| Crystal | Space group | Method | Magnetic moment [μB per atom] |
|---|---|---|---|
| TlPbF3 | Pm-3m | r2SCAN+rVV10 | 0.00 |
| Au2O3 | Fdd2 | r2SCANh | 0.00 |
| Na8CdPdSc4O12 | P-1 | r2SCAN+rVV10 | 0.00 |
| ordered Sn0.5Ge0.5S | P21/m | r2SCAN+rVV10 | 0.00 |
| CdNa4P2 | I212121 | r2SCAN+rVV10 | 0.00 |
| Al2(CN2)3 | R-3c | DFT (r2SCAN) | 0.00 |
| CuAsTeSe | P21/m | r2SCAN+rVV10 | 0.00 |
| GeSeS | C2 | DFT (r2SCAN) | 0.00 |
| PtCo2Cs2Te6 | P21/c | DFT (PBEsol) | 0.00 |
| WTaO4 | Cmmm | r2SCAN+U | 0.00 |
| Zr3Li2N4 | P-3m1 | DFT (r2SCAN) | 0.00 |
| In2AgLiTe4 | I-42m | DFT (r2SCAN) | 0.00 |
| SrGe3Si4 | Cm | DFT (r2SCAN) | 0.00 |
| CaZr2RuIn2 | P4/mmm | DFT (r2SCAN) | 0.00 |
| In16Mn7CdO32 | Cm | r2SCAN+U | 0.09 |
| LiSrCuSiS4 | P1 | DFT (r2SCAN) | 0.00 |
| Zn3Y | Pnma | DFT (r2SCAN) | 0.00 |
| OsMo6Ge | Pm-3 | DFT (r2SCAN) | 0.00 |
| Ti4Mg8C2O9N | P-3m1 | DFT (r2SCAN) | 0.00 |
| Cu2Ta4O11 | C2221 | r2SCAN+U | 0.00 |
| ordered ZnTe0.25Se0.75 | P-43m | r2SCAN+rVV10 | 0.00 |
| Rh2VLuSbAs | P-4m2 | DFT (r2SCAN) | 0.00 |
| TiRh2MgO6 | Pc | r2SCAN+U | 0.00 |
| NaBiP2Se6 | P21 | DFT (r2SCAN) | 0.00 |
| LaAsO | Cmcm | DFT (LDA) | 0.00 |
| AgMnVO4 | Pnma | r2SCAN+U | 0.00 |
| Th2As3S | Pmma | r2SCAN+rVV10 | 0.00 |
| Bi2Pd | P4/mmm | r2SCAN+rVV10 | 0.00 |
| NaAu | Fm-3m | hybrid DFT (HSE06) | 0.00 |
| Be3TeS2 | Cmc21 | r2SCAN+rVV10 | 0.00 |
| CuCO2BF4 | C2 | r2SCAN+U+rVV10 | 0.00 |
| Re2BaO8 | P31m | DFT (r2SCAN) | 0.00 |